Calculated properties

Q: What does r2SCAN+rVV10+SOC give for Pt₁₀RhIr (#139) ((001) plane strained biaxially by +3%, remaining dimensions unchanged)?
A: The calculated VBM–CBM gap is 0.0 eV.

Task: estimate the r²SCAN result for Mg2Hg5S7 (R3m) (+4.5% shear strain between [0001] and [1-100]).
Answer: calculated VBM–CBM gap 0.4 eV

Task: estimate the r2SCANh result for AlTe (#166) ((0001) plane strained biaxially by +1.5%, remaining dimensions unchanged).
Answer: calculated VBM–CBM gap 1.7 eV

Task: estimate the HSE result for Cu₂PbSrO₂S₂ (#156).
Answer: calculated VBM–CBM gap 0.0 eV

Task: estimate the HSE result for Ta₂CB (#187).
Answer: calculated VBM–CBM gap 0.0 eV

Q: What does AM05 give for Ti₂Zr₂GeSi (#99) ((001) plane strained biaxially by +2%, remaining dimensions unchanged)?
A: The calculated VBM–CBM gap is 0.0 eV.

Task: estimate the HISS+SOC result for HfSc₂Mg (#65).
Answer: calculated VBM–CBM gap 0.0 eV

Task: estimate the r2SCAN+SOC result for Ru₄Ca₃SrP₄ (#107).
Answer: calculated VBM–CBM gap 0.0 eV

Task: estimate the GGA-PBEsol result for Zn₄HfAl (#191).
Answer: calculated VBM–CBM gap 0.0 eV

Q: What does HSE06@PBE give for Mg₂CaSb₂ (#164) (+2% biaxial strain parallel to (0001))?
A: The calculated VBM–CBM gap is 1.1 eV.

Task: estimate the HSE result for AlGaSb2O8 (P2) (-0.5% biaxial strain in the (001) plane).
Answer: calculated VBM–CBM gap 3.7 eV

Q: What does HSE give for GeSiN₂O (#8)?
A: The calculated VBM–CBM gap is 5.4 eV.

When unstrained Pd (Fm-3m) is measured, the band gap is 0 eV (a metal, no gap).
Q: What does GW (G0W0@PBEsol) give for Pd (Fm-3m) (-1.6% uniaxial strain along [111])?
A: The calculated VBM–CBM gap is 0.0 eV.

Q: What does SCAN give for TaAu (P4/nmm) (4 + 4 superlattice)?
A: The calculated VBM–CBM gap is 0.0 eV.

Q: What does WC give for Fe₂MgO₃ (#12) (remark: not the ground state)?
A: The calculated VBM–CBM gap is 0.0 eV.

In the lab, unstrained AgGaTe2 (chalcopyrite, I-42d) shows a band gap of 1.32 eV (298 K, direct).
Task: estimate the HLE16 result for AgGaTe2 (I-42d) (+3.6% shear strain between [100] and [001]).
Answer: calculated VBM–CBM gap 1.0 eV

Experiment gives unstrained WS2 (3R, R3m) an optical gap of 2.07 eV.
Q: What does DFT-LDA give for 3R-WS₂ (#160) (uniaxial [112̄0] strain of -0.5%)?
A: The calculated VBM–CBM gap is 1.0 eV.

Q: What does RS-DDH give for SrBaSi₈O₁₈ (#149)?
A: The calculated VBM–CBM gap is 8.1 eV.

Task: estimate the GGA-PBEsol result for Ga₂InAs₃ (#12).
Answer: calculated VBM–CBM gap 0.0 eV

Task: estimate the GW (G0W0@r2SCAN) result for CaH₄O₂Br₂ (#12).
Answer: calculated VBM–CBM gap 7.8 eV

Task: estimate the GW (G0W0@r2SCAN) result for HfBaSb₂O₈ (#12).
Answer: calculated VBM–CBM gap 5.0 eV

Q: What does r²SCAN give for AlB₃N₃P (#160)?
A: The calculated VBM–CBM gap is 0.0 eV.

Q: What does HSE give for RhNaCl₆ (#148)?
A: The calculated VBM–CBM gap is 0.0 eV.

Task: estimate the AK13 result for InNaCl₄ (#82).
Answer: calculated VBM–CBM gap 5.2 eV

Task: estimate the SOGGA result for SnTaZrTe₆ (#156).
Answer: calculated VBM–CBM gap 0.0 eV

Task: estimate the BLYP+SOC result for AuWZr₂ (#225).
Answer: calculated VBM–CBM gap 0.0 eV

Task: estimate the r²SCAN result for Ga₆InP₄Sb₃ (#8).
Answer: calculated VBM–CBM gap 0.4 eV

Q: What does HSE03 give for CuAgYMg (#216)?
A: The calculated VBM–CBM gap is 0.0 eV.

Q: What does HSE give for GaTi₂Ge₃ (#38) (+1.6% biaxial strain parallel to (001))?
A: The calculated VBM–CBM gap is 0.0 eV.

Q: What does HSE give for ZrSi₄C₅ (#156) (in the TiSi₄C₅ lattice)?
A: The calculated VBM–CBM gap is 1.7 eV.

Q: What does r2SCAN+D3(BJ) give for Sb₄Se₃ (#62) (external pressure of 2 GPa)?
A: The calculated VBM–CBM gap is 0.9 eV.

Q: What does HSE give for Rh₂ZrSr (#123)?
A: The calculated VBM–CBM gap is 0.0 eV.